PBE run on Ga7P4Sb3 [Cm], Cm order with 57% unlike pairs finished: E_rel (reference: Cm ordering, 52% unlike pairs) = -6.985 meV per atom